r2SCAN meta-GGA gives AcPd2Si2 in I4/mmm a density of 8.52 g cm⁻³, an atomisation energy per atom of 5.09 eV per atom and a N(EF) of 0.461 per eV per atom. Our DFT code (LDA) gives the Pt/As/3-layer AlP/Si(110) stack an electron barrier Φe of 1.19 eV, a log10 DOS at mid-gap of 13.20 per eV and cm² and a work of separation (WoS) of 1.01 J/m2. Our DFT code (PBEsol) gives Si: silicon with 2 B added and 1 Si removed, structure 86a563 an energy difference ΔE with respect to the starting configuration of -0.47 eV. r²SCAN+U gives NaNi3O6 in No. 63 a calculated band gap Eg of 0.9 eV. VASP (PBEsol with hybrid band edges) predicts that 10^20.34 cm⁻³ Nb-doped WS2 from growth at 650 °C and anion share 0.85 (remark: an upper limit) has a decimal logarithm of the compensation charge density in cm⁻³ of 12. r2SCAN meta-GGA predicts that Cu4LaLu2 in No. 71 has a heat of formation of -0.2 eV per atom. r²SCAN+rVV10 predicts that the HfMoTc2(111) surface in No. 225 has a surface energy per unit area of 3.5 J/m2. rev-vdW-DF2 predicts that GeI2La2 in No. 166 has a heat of formation of -1.3 eV per atom. band alignment in G0W0 (on r²SCAN's bands) gives the rhombohedral yttrium oxide chloride(0001) surface an ionization energy (G0W0) of 9.63 eV and an electron affinity χ of the lowest-energy surface from G_0W_0 of 2.88 eV. learned potential, on a structure that it relaxed and DFT didn't gives the Ge4In3Rh3(111) surface in No. 229 a C adsorption energy from a machine-learned potential (geometry optimized with that potential, not DFT) of 3.53 eV, an adsorption energy of CH3 predicted by a machine-learned interatomic potential on its own optimized structure, with no DFT optimization of 0.36 eV and a MLIP adsorption energy of C relative to that of CH3 (MLIP-relaxed structure, no DFT relaxation) of 3.17 eV. r2SCAN meta-GGA predicts that the AuCuGd2Pb2(10-12) surface in No. 156 has a r2SCAN molecular adsorption energy of CH4 of -0.25 eV. r2SCAN meta-GGA gives B19 AuCd in Pmma a magnetization M of 0.0 μB per atom.